DFT results

Compound, Symmetry, System, Functional, Remark, E_f [eV]
Ag4Zn2Al, Cmmm, "neutral Ag interstitial, 28-atom cell, from the pure elements", hybrid DFT (HSE06), doubtful: it includes the strain energy of another functional's geometry, -0.55
Ta₅Nb₄Pd, "P4/mmm, No. 123", "neutral antisite Pd on the Nb sublattice (8-fold site), 40-atom cell, μ_i = μ_i(pure element)", PET-MAD-S 1.6 (machine-learned potential), -, -0.55
GdPdIn, "P31m, No. 157", "neutral vacancy on the Pd sublattice (9-fold site), 27-atom cell, μ_i = μ_i(pure element)", DFT (PBEsol), -, 2.15
Li₂BaMnV₂O₈, "P3̄, No. 147", "neutral antisite vanadium on the Li sublattice, 42-atom cell, μ_i = μ_i(pure element)", DFT (r2SCAN), -, 2.32
MgCd₂Zn₃Te₆, "Pmm2, No. 25", "neutral antisite Cd on the Te sublattice (site 3 of 6), 24-atom cell, μ_i = μ_i(pure element)", DFT (PBEsol), -, 3.12
Zr₂NiSi₃, "Fmmm, No. 69", "neutral vacancy on the Zr sublattice (next to 2 Ni and 10 Si), 24-atom cell, μ_i = μ_i(pure element)", DFT (PBEsol), -, 4.11
YTi3Pd12, P4/mmm, "neutral B interstitial, 32-atom cell, from the pure elements", optB88-vdW, doubtful: it includes the strain energy of another functional's geometry, 1.05
Zr₂VCo₃, "R3̄m, No. 166", "neutral vacancy on the Zr sublattice, 24-atom cell, μ_i = μ_i(pure element)", DFT (LDA), doubtful: it includes the strain energy of another functional's geometry, 2.68
YPd7Si2, I4/mmm, "neutral O interstitial, 30-atom cell, from the pure elements", SevenNet-l3i5 (machine-learned potential), -, 0.04
ScPtAg, "P4/nmm, No. 129", "neutral vacancy on the Sc sublattice, 24-atom cell, μ_i = μ_i(pure element)", MACE-MPA-0 (machine-learned potential), -, 3.86
In6AlSb7, Imm2, "neutral In vacancy (site 2 of 3), 28-atom cell, from the pure elements", DFT (r2SCAN), doubtful, 2.84
AlB₃P₃As, "Pm, No. 6", "neutral vacancy on the As sublattice, 32-atom cell, μ_i = μ_i(pure element)", DFT (PBEsol), -, 2.24
Nb5WCN5, Cm, "neutral N vacancy (site 5 of 5), 36-atom cell, from the pure elements", MS1, doubtful: it includes the strain energy of another functional's geometry, 2.54
CsYCdBr₆, "P312, No. 149", "neutral Li in an interstitial position, 27-atom cell, μ_i = μ_i(pure element)", optPBE-vdW, doubtful: it includes the strain energy of another functional's geometry, -0.53
Sc₃Si₅, "P1, No. 1", "neutral H in an interstitial position, in the silicon-rich limit, using a cell of 32 atoms", DFT (r2SCAN), -, 0.32
In₃GaAl₂As₆, "Cm, No. 8", "neutral antisite Ga on the Al sublattice (site 1 of 2), 36-atom cell, μ_i = μ_i(pure element)", DFT (PBEsol), -, 0.27
BaPtAl6, P4/mmm, "neutral Pt interstitial, 32-atom cell, from the pure elements", DFT (r2SCAN), -, -0.84
Sn₃GeO₅, "P2₁, No. 4", "neutral vacancy on the O sublattice (site 4 of 5), 36-atom cell, μ_i = μ_i(pure element)", DFT (r2SCAN), -, 3.44
NbMo₁₁Al₄, "I4̄2m, No. 121", "neutral vacancy on the Mo sublattice (site 3 of 3), 32-atom cell, μ_i = μ_i(pure element)", PET-OMAD-S (machine-learned potential), -, 3.40
Sr₂IrN₂, "I4/mmm, No. 139", "neutral vacancy on the N sublattice, 25-atom cell, μ_i = μ_i(pure element)", DFT (r2SCAN), -, 2.91
RuCoAl, F-43m, "neutral Al-on-Ru antisite, 24-atom cell, from the pure elements", hybrid DFT (HSE06), doubtful: it includes the strain energy of another functional's geometry, 0.89
ScHfZn₂, "P4/mmm, No. 123", "neutral antisite Zn on the Hf sublattice, 32-atom cell, μ_i = μ_i(pure element)", DFT (r2SCAN), -, 0.55
GaAl₂PSb₂, "Cm, No. 8", "neutral native Sb interstitial, 30-atom cell, μ_i = μ_i(pure element)", hybrid DFT (HSE06), doubtful: it includes the strain energy of another functional's geometry, 3.25
La4PtZn3, P4/mmm, "neutral Pt vacancy, 32-atom cell, from the pure elements", MACE-MPA-0 (machine-learned potential), -, 2.35
RbTe, "Pbam, No. 55", "neutral vacancy on the Te sublattice, in the tellurium-rich limit, using a cell of 32 atoms", DFT (PBEsol), -, 0.83
CsFe₂S₃, "C2/m, No. 12", "neutral vacancy on the S sublattice (6-fold site), 24-atom cell, μ_i = μ_i(pure element)", DFT (PBEsol), -, 2.56
Zr₆C₅O, "C2/m, No. 12", "neutral vacancy on the Zr sublattice (site 1 of 2), 36-atom cell, μ_i = μ_i(pure element)", hybrid DFT (HSE06), doubtful: it includes the strain energy of another functional's geometry, 7.50
BeHg₂Te₃, "P3m1, No. 156", "neutral vacancy on the Hg sublattice (site 1 of 4), 36-atom cell, μ_i = μ_i(pure element)", DFT (r2SCAN), -, 0.87
MnAu₇In₂Sb₂, "I4/mmm, No. 139", "neutral antisite Sb on the In sublattice, 24-atom cell, μ_i = μ_i(pure element)", WC, not the ground state; doubtful: it includes the strain energy of another functional's geometry, 0.34
HfTaSe₂Te₂, "P1̄, No. 2", "neutral antisite Te on the Se sublattice (next to 2 Hf and 1 Ta), 24-atom cell, μ_i = μ_i(pure element)", vdW-DF-cx, doubtful: it includes the strain energy of another functional's geometry, 0.83
Ti4TaC4, I4/m, "neutral H interstitial, 36-atom cell, from the pure elements", MACE-MPA-0 (machine-learned potential), -, -0.67
Co₄Ga₃Sn, "R3̄m, No. 166", "neutral vacancy on the Co sublattice (next to 6 Co, 7 Ga and 1 Sn), 32-atom cell, μ_i = μ_i(pure element)", r2SCAN+rVV10, doubtful: it includes the strain energy of another functional's geometry, 0.42